Computed values

According to r²SCAN+rVV10, Ga₂TaSe₅ (P1) has a volume of 25.2 Å³/atom.
At the r²SCAN+rVV10 level, HgPd₃Te₄ (C2/m) shows a volume of 25.4 Å³/atom.